## 4-atom Re cluster on CH3-terminated Si(111), with one CH3 per top-layer Si atom, most favorable adsorption geometry found, cluster unreacted with the surface
GGA-PBEsol results
remark: the same calculation in r2SCAN+rVV10 missed its lab check; may include a change of the surface itself; rests on an intact structure that is metastable against reacting with the surface
binding energy per atom against isolated adatoms (positive if bound): 3.99 eV
energy to detach one atom as an isolated adatom: 6.05 eV
energy to split into adsorbed clusters of 2 and 2 atoms: 6.31 eV

## supported Re_5 cluster on bare RuAl(110), most favorable adsorption geometry found, cluster unreacted with the surface
GGA-PBEsol results
remark: the same calculation in r2SCAN+rVV10 missed its lab check
binding energy per atom against isolated adatoms (positive if bound): 0.73 eV
energy to detach one atom as an isolated adatom: 0.75 eV
energy per atom relative to the bulk metal: 1.55 eV
binding energy per atom against free atoms (positive if bound): 7.24 eV
energy to split into adsorbed clusters of 3 and 2 atoms: 1.76 eV